SrRu2SiP in I4mm, Mn at the Ru position, sublattice concentration 1/10 | r²SCAN (remark: doubtful: it includes the strain energy of another functional's geometry) | substitutional energy 1.08 eV
InGaPAs in P-4m2, Sb substituting for P (next to 4 In), 1 in 8 | r2SCAN+D3(BJ)-ATM | substitutional energy 0.79 eV
Mo2RuSe4 in P-1, Te at the Se position (site 4 of 4), sublattice concentration 1/16 | TM (remark: doubtful: it includes the strain energy of another functional's geometry) | substitutional energy 0.59 eV
HfTi5N6 in P4/mmm, O at the N position (site 3 of 4), sublattice concentration 1/24 | HSE (remark: doubtful: it includes the strain energy of another functional's geometry) | substitutional energy -1.65 eV
In3Te4 in R-3m, Hf at the In position (site 2 of 2), sublattice concentration 1/12 | r2SCAN+rVV10 | substitutional energy -0.96 eV
Pb5S2Te3 in C2/m, Se at the Te position (site 1 of 2), sublattice concentration 1/9 | HSE (remark: doubtful: it includes the strain energy of another functional's geometry) | substitutional energy -0.26 eV
Mg6IrZn in I4/mmm, Sn at the Zn position, sublattice concentration 1/9 | GGA-PBEsol (remark: doubtful) | substitutional energy 0.45 eV
CsCl-type FeSi, Co at the Fe position, sublattice concentration 1/16 | GGA-PBEsol | substitutional energy 0.42 eV
CaTiGeO5 in C2/c, Ta at the Ti position, sublattice concentration 1/4 | SOGGA11 (remark: doubtful: it includes the strain energy of another functional's geometry) | substitutional energy 0.61 eV
MgB4 in Pnma, Be at the Mg position, sublattice concentration 1/8 | PET-OMAD-S (machine-learned potential) | substitutional energy 1.60 eV
Ba2AgZn3 in Fmmm, Cd substituting for Ag, 1 in 4 | GGA-PBEsol | substitutional energy 0.00 eV
VAl2 in Fddd, Zn at the Al position (next to 8 Al and 4 V), sublattice concentration 1/32 | SevenNet-l3i5 (machine-learned potential) | substitutional energy 0.06 eV
Ti2AlC MAX phase, Co at the Ti position, sublattice concentration 1/16 | r2SCAN+rVV10 | substitutional energy 2.74 eV
Hf6In5Sb in Cmmm, Zn at the In position (site 2 of 3), sublattice concentration 1/15 | HSE (remark: doubtful: it includes the strain energy of another functional's geometry) | substitutional energy 0.34 eV
In4GaAlN6 in R3, O substituting for N (next to 4 In), 1 in 12 | r2SCAN+rVV10 | substitutional energy -2.09 eV
In2GeSTe2 in I4mm, Br at the S position, sublattice concentration 1/5 | rMS-RPBEl (remark: doubtful: it includes the strain energy of another functional's geometry) | substitutional energy -0.16 eV
Hf5Te4 in I4/m, In at the Hf position (13-fold site), sublattice concentration 1/15 | SevenNet-l3i5 (machine-learned potential) | substitutional energy 1.53 eV
fcc Ir, substitutional Mo dopant, sublattice concentration 1/27 | HSE | substitutional energy -1.71 eV
B33 ZrAl, Hf at the Zr position, sublattice concentration 1/12 | r2SCAN+SOC (remark: doubtful: it includes the strain energy of another functional's geometry) | substitutional energy 0.15 eV
AgGa6Sn in P4/mmm, Au substituting for Ag, 1 in 4 | LDA (remark: doubtful: it includes the strain energy of another functional's geometry) | substitutional energy -0.38 eV
Pd3AuBi2Sb6 in R-3, Sn at the Bi position, sublattice concentration 1/8 | r²SCAN | substitutional energy -0.10 eV
SrCu7O12 in Im-3, Ni at the Cu position (4-fold site), sublattice concentration 1/14 | HSE (remark: doubtful: it includes the strain energy of another functional's geometry) | substitutional energy -1.50 eV
thortveitite (Sc2Si2O7) in C2/m, H at the O position (site 3 of 3), sublattice concentration 1/21 | mBEEF (remark: doubtful: it includes the strain energy of another functional's geometry) | substitutional energy 6.96 eV
Sc5S6 in C2/m, Y at the Sc position (site 3 of 3), sublattice concentration 1/15 | GAM | substitutional energy -0.21 eV